Calculated properties

When the reaction O-H* + HfCpCl3 → O-Hf(C5H5)Cl2* + HCl (HfCpCl3 = trichloro(cyclopentadienyl)hafnium) at a full inhibitor layer of butanethiol (bound by BuSH + OH* → C4H9S* + H2O; 3.3 per nm²) on amorphous HfO2 with 6.7 OH per nm² (1.19 nm² cell) is calculated with r2SCAN+rVV10 (remark: not checked against measurements; from a constrained structure, not a true saddle; one patch of a glass that a learned potential made), the transition-state level, with the zero of energy at the separated reactants is -0.33 eV, the barrier height measured from the adsorbed state is 0.99 eV and the ΔE‡ shift of the TS level by the inhibitor (inhibited − uninhibited, best site on each) is 0.88 eV.